First-principles data

formula & space group & system & method & result \\
\hline
tetragonal Ba$_4$H$_4$At$_3$Br & I4mm, #107 & - & r2SCAN meta-GGA & crystal density 5.814 g/cc; avg. NN distance r$_{NN}$ 2.988 Å; cell parameter a 6.675 Å; c-axis length 16.20 Å; ⟨d$_{NN}$⟩ (Br site, 9-fold coordination) 3.441 Å \\
cubic Ga$_2$Ba & Fd-3m, #227 & - & HSE06 hybrid DFT & calculated E$_{gap}$ 0.0 eV \\
cubic SbRh$_3$ & Pm-3m, #221 & - & DFT-LDA & average volume per atom 15 Å³/atom \\
Ti2N2S & I4/mmm & on the lattice of Hf2N2S & r2SCAN meta-GGA & avg. NN distance r$_{NN}$ 2.179 Å; ⟨d$_{NN}$⟩ (Ti site, 5-fold coordination) 2.179 Å \\
TaVB4 & P6/mmm & - & GGA-PBEsol & ΔH$_f$ -0.8 eV per atom \\
rhombohedral AlGaB$_3$N$_5$ & R3m, #160 & - & r2SCAN meta-GGA & calculated E$_{gap}$ 3.0 eV \\
trigonal Mn$_2$SrP$_2$ & P-3m1, #164 & - & GGA-PBEsol & crystal density 4.974 g/cc; avg. NN distance r$_{NN}$ 2.382 Å; cell parameter a 3.767 Å; c-axis length 7.046 Å; ⟨d$_{NN}$⟩ (Sr site, 6-fold coordination) 3.009 Å \\
hexagonal Fe$_5$W & P-62m, #189 & - & SevenNet-0 (machine-learned potential) & c$_{44}$ 40.22 GPa; ν (Hill average) 0.381; polycrystalline longitudinal sound velocity 4.645 km/s; transverse elastic wave velocity in the polycrystal 2.039 km/s; Debye temperature from elastic constants 300.8 K \\
K2PbSeSO8 & R3m, No. 160 & - & r2SCAN meta-GGA & hole effective mass m$_h$* harmonically averaged over directions 2.967 m0; highest zone-center phonon frequency of the computed cell 1118 1/cm \\
orthorhombic In$_5$P$_3$SO$_2$ & Pmm2, #25 & - & HSE06 hybrid DFT & calculated E$_{gap}$ 0.5 eV \\
rhombohedral RhAu$_2$CsCl$_6$ & R-3, #148 & - & r2SCAN meta-GGA & average volume per atom 30 Å³/atom \\
cubic Ru$_3$Ta & Pm-3m, #221 & - & r2SCAN+SOC & D(E) averaged from about 0.2 eV below to about 0.2 eV above E$_F$ 1.055 states/eV per atom; average electron speed at the Fermi level 4.988 10⁵ m/s \\